Computed values

crystal	symmetry	case	theory	theoretical energy band gap [eV]	measured
AgAlCl<sub>3</sub>Br	P1	-	HISS+SOC	5.6	-
Au<sub>3</sub>Cu	I4/mmm	-2.4% equibiaxial strain in (100)	GGA-PBEsol	0.0	unstrained Au3Cu (ordered L1_2, Pm-3m): band gap 0 eV (metallic, no gap)
WZnAl2	Fmmm	-	HSE	0.0	-
AsCl<sub>2</sub>Br	P1	at 8 GPa	HSE06+D3	2.1	-